Calculated properties

Compound & Case & Theory & Remark & Harmonic wavenumber (intensity-weighted mean) [cm-1] \\
\hline
OH-terminated amorphous SiO$_{2}$ (4.1 OH nm⁻²) & band of the Si-O stretch of OH bonded to Si (mixed with the motion of the slab's own bonds; 4 modes per cell) at the reacting site before the step O-H* + SiH3(NiPr2) → O-SiH3* + HNiPr2, 1.5 nm² surface cell & DFT (PBEsol) & such values missed their lab check in r2SCAN+rVV10; one small patch, and a learned potential made the glass & 960 \\